Q: What does DFT-PBEsol give for an atomically thin sheet of WVSSe$_{3}$?
A: The average nearest-neighbor distance is 2.410 Å, the distance between the outermost atomic planes is 3.294 Å, the a-axis lattice constant is 3.244 Å, the lattice constant b is 5.618 Å and the average of the 6 shortest interatomic distances from the V site is 2.444 Å.

Q: What does DFT-PBE give for Ge$_{2}$CO$_{6}$ (space group C222) (in the Si$_{2}$CO$_{6}$ lattice)?
A: The average nearest-neighbor distance is 1.518 Å.

Q: What does DFT-PBEsol give for CsMoO$_{3}$ (space group Pm-3m) (in the CsMoF$_{3}$ lattice)?
A: The average nearest-neighbor distance is 2.318 Å and the average of the 2 shortest interatomic distances from the O site is 2.140 Å.

Q: What does DFT-r2SCAN give for AgIn (space group C2/m) (-3.6% biaxial strain in (001), no Poisson relaxation)?
A: The average nearest-neighbor distance is 2.828 Å, the minimum distance from Ag to its nearest neighbors is 2.828 Å and the longest Ag–X distance (X = first-shell neighbor) is 3.436 Å.

Task: estimate the DFT-PBE result for SrI2 (space group Pnma) (+1.5% uniaxial strain along [100], other dimensions held).
Answer: average nearest-neighbor distance 3.357 Å, minimum distance from Sr to its nearest neighbors 3.332 Å and longest Sr–X distance (X = first-shell neighbor) 3.568 Å

Q: What does DFT-PBE give for ordered Ga$_{0.625}$Al$_{0.375}$N (space group Cm) (+2.4% biaxial strain in (001), no Poisson relaxation)?
A: The average nearest-neighbor distance is 1.951 Å, the minimum distance from N to its nearest neighbors is 1.920 Å and the longest N–X distance (X = first-shell neighbor) is 2.016 Å.

Q: What does DFT-PBEsol give for Nb$_{6}$WC$_{2}$N$_{5}$ (space group P3m1) (+1.5% biaxial strain in (0001), no Poisson relaxation)?
A: The average nearest-neighbor distance is 2.215 Å, the minimum distance from Nb to its nearest neighbors is 2.208 Å and the longest Nb–X distance (X = first-shell neighbor) is 2.321 Å.

Task: estimate the DFT-PBEsol result for Co$_{2}$PtNi$_{2}$ (space group R3m) (+2.4% biaxial strain in (0001), no Poisson relaxation).
Answer: average nearest-neighbor distance 2.489 Å, minimum distance from Pt to its nearest neighbors 2.624 Å and longest Pt–X distance (X = first-shell neighbor) 2.674 Å

Task: estimate the DFT-PBEsol result for zirconium(IV) oxide (space group Ccce) (in the TiO$_{2}$ lattice).
Answer: average nearest-neighbor distance 1.993 Å and average of the 6 shortest interatomic distances from the Zr site 2.112 Å

Task: estimate the DFT-PBEsol result for FeCo$_{3}$PtNi$_{3}$ (space group P-4m2) (uniaxially strained by +1.6% along [001], zero transverse strain).
Answer: average nearest-neighbor distance 2.488 Å, minimum distance from Pt to its nearest neighbors 2.527 Å and longest Pt–X distance (X = first-shell neighbor) 2.559 Å

Task: estimate the DFT-PBE result for wurtzite gallium monophosphide (under +3.6% shear between [11-20] and [0001]).
Answer: average nearest-neighbor distance 2.372 Å, minimum distance from P to its nearest neighbors 2.372 Å and longest P–X distance (X = first-shell neighbor) 2.392 Å

Task: estimate the DFT-PBE result for olivine lithium iron(II) phosphate (+1.6% biaxial strain in (100), no Poisson relaxation) (remark: not the ground state).
Answer: average nearest-neighbor distance 1.717 Å, minimum distance from Fe to its nearest neighbors 2.086 Å and longest Fe–X distance (X = first-shell neighbor) 2.302 Å

Task: estimate the DFT-PBEsol result for beta-disodium disulfide (+1% biaxial strain in (0001), no Poisson relaxation).
Answer: average nearest-neighbor distance 2.524 Å, minimum distance from Na to its nearest neighbors 2.813 Å and longest Na–X distance (X = first-shell neighbor) 2.966 Å

Task: estimate the DFT-PBEsol result for a sheet of NiO8I2.
Answer: average nearest-neighbor distance 1.818 Å, distance between the outermost atomic planes 7.127 Å, a-axis lattice constant 5.108 Å and average of the 4 shortest interatomic distances from the I site 1.812 Å

Q: What does DFT-PBEsol give for Pb$_{4}$SnSe$_{5}$ (space group I4/mmm) (+1.6% biaxial strain in (001), no Poisson relaxation)?
A: The average nearest-neighbor distance is 3.017 Å, the minimum distance from Se to its nearest neighbors is 2.978 Å and the longest Se–X distance (X = first-shell neighbor) is 3.084 Å.

Q: What does DFT-r2SCAN give for ordered GeSe$_{0.5}$Te$_{0.5}$ (space group Cm) (under +1.2% shear between [100] and [010])?
A: The average nearest-neighbor distance is 2.662 Å, the minimum distance from Se to its nearest neighbors is 2.609 Å and the longest Se–X distance (X = first-shell neighbor) is 3.253 Å.

Task: estimate the DFT-PBEsol result for Pd$_{3}$Au$_{3}$Sn$_{2}$ (space group Amm2) (in the Co$_{3}$Au$_{3}$Sn$_{2}$ lattice).
Answer: average nearest-neighbor distance 2.646 Å and average distance from the Pd site to its first coordination shell 2.736 Å

Task: estimate the DFT-PBE result for a sheet of MgMnCl4.
Answer: average nearest-neighbor distance 2.529 Å, distance between the outermost atomic planes 2.772 Å, a-axis lattice constant 3.684 Å, lattice constant b 6.378 Å and average of the 6 shortest interatomic distances from the Mn site 2.546 Å

Q: What does DFT-PBE give for orthorhombic zinc germanium dinitride (space group Pna2$_{1}$) (+2.4% biaxial strain in (010), no Poisson relaxation)?
A: The average nearest-neighbor distance is 1.943 Å, the minimum distance from N to its nearest neighbors is 1.893 Å and the longest N–X distance (X = first-shell neighbor) is 2.118 Å.

Task: estimate the DFT-PBE result for HfTa$_{2}$Si$_{6}$ (space group C222) (+2.4% biaxial strain in (010), no Poisson relaxation).
Answer: average nearest-neighbor distance 2.641 Å, minimum distance from Si to its nearest neighbors 2.612 Å and longest Si–X distance (X = first-shell neighbor) 3.433 Å

Task: estimate the DFT-PBEsol result for HfZr2Ti2N5 (space group R-3m) (+2% uniaxial strain along [0001], other dimensions held).
Answer: average nearest-neighbor distance 2.198 Å, minimum distance from N to its nearest neighbors 2.151 Å and longest N–X distance (X = first-shell neighbor) 2.297 Å

Q: What does DFT-PBE give for Ge$_{4}$PbC$_{3}$ (space group P3m1) (in the Ge$_{4}$SnC$_{3}$ lattice)?
A: The average nearest-neighbor distance is 1.985 Å and the average of the 3 shortest interatomic distances from the Pb site is 2.240 Å.

Q: What does DFT-PBEsol give for an atomically thin sheet of MoSeTe?
A: The average nearest-neighbor distance is 2.583 Å, the distance between the outermost atomic planes is 3.469 Å, the a-axis lattice constant is 3.375 Å and the average of the 6 shortest interatomic distances from the Mo site is 2.610 Å.

Q: What does DFT-r2SCAN give for BaSe (space group Fm-3m) (on the lattice of BaS)?
A: The average nearest-neighbor distance is 3.226 Å and the average of the 6 shortest interatomic distances from the Se site is 3.226 Å.

Task: estimate the DFT-PBEsol result for ordered Sn$_{0.25}$Si$_{0.75}$ (space group R3m) (in the GeSi$_{3}$ lattice).
Answer: average nearest-neighbor distance 2.319 Å and average of the 4 shortest interatomic distances from the Sn site 2.450 Å

Task: estimate the DFT-PBE result for NbV$_{3}$O$_{8}$ (space group Cmmm) (under +2.25% shear between [001] and [100]).
Answer: average nearest-neighbor distance 1.948 Å, minimum distance from V to its nearest neighbors 1.912 Å and longest V–X distance (X = first-shell neighbor) 2.010 Å

Task: estimate the DFT-PBE result for Al$_{7}$InN$_{4}$P$_{4}$ (space group Cm) (+3% biaxial strain in (010), no Poisson relaxation).
Answer: average nearest-neighbor distance 2.092 Å, minimum distance from P to its nearest neighbors 2.355 Å and longest P–X distance (X = first-shell neighbor) 2.468 Å

Q: What does DFT-PBEsol give for In$_{3}$AlN$_{2}$P$_{2}$ (space group P3m1) (in the Ga$_{3}$AlN$_{2}$P$_{2}$ lattice)?
A: The average nearest-neighbor distance is 2.095 Å and the average distance from the In site to its first coordination shell is 2.065 Å.

Task: estimate the DFT-PBEsol result for Mg2PtAg (space group P4/mmm) (+1.8% shear strain between [100] and [001]).
Answer: average nearest-neighbor distance 2.740 Å, minimum distance from Mg to its nearest neighbors 2.700 Å and longest Mg–X distance (X = first-shell neighbor) 3.275 Å

Q: What does DFT-PBE give for dysprosium oxide telluride (space group I4/mmm) (in the Ce$_{2}$O$_{2}$Te lattice)?
A: The average nearest-neighbor distance is 2.543 Å and the average of the 4 shortest interatomic distances from the Dy site is 2.282 Å.

Task: estimate the DFT-PBEsol result for trigonal ZrWTaC3 (space group P3m1) (in the unit cell of TiWTaC3).
Answer: average nearest-neighbor distance 2.162 Å and average of the 6 shortest interatomic distances from the Zr site 2.239 Å

Q: What does DFT-PBE give for Cs2PbSnCl6 (space group P4/mmm) (on the lattice of Cs2PbSnBr6)?
A: The average nearest-neighbor distance is 3.198 Å and the average of the 2 shortest interatomic distances from the Cl site is 2.981 Å.